First-principles data

initially bare Cu(110), after adsorbing 5.6 N per nm² (0.72 nm² cell) was studied in r2SCAN+rVV10 (remark: a rebuilt layer, which a real surface needn't reach), where its mean net atomic charge (Bader) of added N with 4 Cu neighbours equals -1.16 e and its ⟨d(N–Cu)⟩ for added N bonded to 4 Cu equals 1.844 Å.